Simulation summary

| compound | space group | system | functional | result |
|---|---|---|---|---|
| In7AlP7As | Pm | neutral P vacancy (site 3 of 7), 32-atom cell, from the pure elements | MACE-MPA-0 (machine-learned potential) | ΔEf 2.05 eV |
| Re₂NiO₈ | P3̄m1, No. 164 | - | rVV10 | minimum optical phonon frequency ω_min at the Γ point (imaginary modes negative) -35.72 1/cm |
| SnAuHf₄N₂ | P6̄m2, No. 187 | - | PBEsol | bulk elastic modulus 178 GPa |
| Ag₂Pd₆B | Fm3̄m, No. 225 | (1 1 1)-oriented surface, d_slab = 18.5 Å | r2SCAN | surface energy γ 1.29 J m⁻² |